Calculated properties

[DFT (r2SCAN)] Ta2NbV3N6 (space group P-6), neutral V-on-Ta antisite (site 2 of 2), 36-atom cell, from the pure elements: formation energy = 0.68 eV
[DFT (r2SCAN)] intermetallic Mg₂AuAg (space group No. 225), Cd incorporated on the Mg sublattice, 1 in 16: substitution energy = 0.50 eV